Calculated properties

Calculations on bilayer PtS2 in antiparallel alignment as it slides from the AbC AcB to the AbC BaC configuration (biaxially strained by -4%, stacking written from the bottom layer up, anion sites capitalized) with rev-vdW-DF2 (remark: not checked against measurements) yield a peak shear stress between the layers of 488 MPa.